Crystal, Symmetry, System, Method, Result
TiPt2Se3Te3, P3m1, "I substituting for Te (site 1 of 3), 1 in 12", PBEsol+DMFT, largest lasting moment of a d shell in the paramagnet 0.451 μB; largest instantaneous moment of a d shell 1.506 μB
monoclinic Y2Cu2O5, C2/m, "(010) surface plane, 5.8 Å thick", PBEsol+DMFT, largest lasting moment of a d shell in the paramagnet 0.395 μB; largest instantaneous moment of a d shell 0.911 μB; mass enhancement of the quasiparticles 1.871
tetragonal MoFe4, I4/m, "(110) surface plane, 9.0 Å thick", PBEsol+DMFT, largest lasting moment of a d shell in the paramagnet 2.294 μB; largest instantaneous moment of a d shell 2.625 μB
gupeiite (triiron silicide), -, "Mo-on-Fe substitution (MoFe) (next to 8 Fe), substituted fraction x = 1/24", PBEsol+DMFT, largest lasting moment of a d shell in the paramagnet 2.381 μB; largest instantaneous moment of a d shell 2.635 μB
TaMn2Ga, Fm-3m, -, PBEsol+DMFT, largest lasting moment of a d shell in the paramagnet 0.951 μB; largest instantaneous moment of a d shell 2.114 μB
gamma′-Pt3Al, -, "Ti-on-Pt substitution (TiPt), 8.33% Ti-doped", PBEsol+DMFT, largest lasting moment of a d shell in the paramagnet 0.075 μB; largest instantaneous moment of a d shell 1.520 μB
cubic Fe2CoAl, F-43m, "Ge-on-Al substitution (GeAl), substituted fraction x = 1/8", PBEsol+DMFT, largest lasting moment of a d shell in the paramagnet 2.364 μB; largest instantaneous moment of a d shell 2.636 μB
orthorhombic manganese ditelluride, Cmcm, -, PBEsol+DMFT, largest lasting moment of a d shell in the paramagnet 3.327 μB; largest instantaneous moment of a d shell 3.519 μB